| Formula | Case | Functional | Remark | ⁶⁷Zn electric quadrupole coupling e²qQ/h [MHz] | Spin-up minus spin-down electron count in the atom's Voronoi cell [electrons] |
|---|---|---|---|---|---|
| wurtzite zinc oxide | complex formed by a substitutional N impurity at the O site and a Zn-site vacancy (N$_{O}$–V$_{Zn}$), charge 0, spin 1/2, about C1 symmetry, nucleus: Zn with 4 O at 1.93 to 2.07 Å, 2.9 Å from the atom with the most spin | PBEsol on HSE06 geometries | this charge is never the stable one | 23.7 | 0.005 |